{"compound": "otherwise H-covered Si(001)-2×1", "system": "reaction Si2H5* → SiH* + SiH4(g) (elimination from an adsorbed fragment; the group's SiH3 leaves with one of its own H atoms) at the two atoms of one dimer (Si-Si2H5 and Si-H), 2.36 nm² cell", "method": "r²SCAN+rVV10", "TS distance between the Si and H atoms that become bonded [angstrom]": 1.51, "d(Si–Si) at the TS (bond cleaved) [angstrom]": 3.18, "R(Si-H) in the transition-state geometry, bond broken [angstrom]": 2.19, "minimum possible magnitude of the imaginary frequency at the saddle point [cm⁻¹]": 66}